Computed values

According to anisotropic Eliashberg theory in r²SCAN, Ca1 Mg8 (I4/mmm, tetragonal) has a Tc (anisotropic Eliashberg, r2SCAN, any SOC correction included) of 0.0 K. According to anisotropic Eliashberg theory in r²SCAN, Ba3 In1 Zn1 (Cmcm, orthorhombic) has a Tc (anisotropic Eliashberg, r2SCAN, any SOC correction included) of 0.0 K.